At the r2SCAN with HSE06 band edges level, the point defect B_i in cristobalite-type BAsO4 (in the growth environment that most promotes this defect) (remark: further charges may be stable) shows a defect formation energy at the valence band maximum (q = +3) of -4.03 eV, a defect formation energy at the valence band maximum (q = +1) of -0.36 eV, a defect formation energy at the valence band maximum (q = 0) of 4.23 eV and a defect formation energy at the valence band maximum (q = -1) of 9.24 eV.
According to r2SCAN with HSE06 band edges, the point defect N_i in orthorhombic InGaN2 (Pmc21) (in equilibrium with the host's decomposition products) has a defect formation energy at the valence band maximum (q = +3) of 1.34 eV.
According to r2SCAN with HSE06 band edges, the point defect O_i in orthorhombic InVO4 (Cmcm) (in the growth environment that most promotes this defect) has a defect formation energy at the valence band maximum (q = +2) of 0.89 eV.
According to r2SCAN with HSE06 band edges, the point defect S_i in tetragonal AgCu2PS4 (I-42m) (in the growth environment that most promotes this defect) has a defect formation energy at the valence band maximum (q = -1) of 4.24 eV.
At the r2SCAN with HSE06 band edges level, the point defect Si_V in ε-Ag2V4O11 (Wyckoff position 4i (0.37, 0, 0.58), chemical potentials set by the decomposition products) shows a defect formation energy at the valence band maximum (q = -1) of 3.41 eV.
According to r2SCAN with HSE06 band edges, interstitial Ge in Bi2GeO5 (Cmc21) (in the growth that favours it most) has a defect formation energy at the valence band maximum (q = +2) of -0.64 eV.
According to r2SCAN with HSE06 band edges, Nb on Zr's site in CuInZrSe3 (Cmcm) (in the growth that favours it most) has a defect formation energy at the valence band maximum (q = -1) of 1.26 eV.
At the r2SCAN with HSE06 band edges level, the point defect W_Y in rhombohedral Y6WO12 (R-3) (in the growth environment that most promotes this defect) shows a defect formation energy at the valence band maximum (q = +3) of -8.37 eV, a defect formation energy at the valence band maximum (q = +2) of -5.00 eV, a defect formation energy at the valence band maximum (q = +1) of -1.52 eV, a defect formation energy at the valence band maximum (q = 0) of 2.40 eV and a defect formation energy at the valence band maximum (q = -1) of 7.36 eV.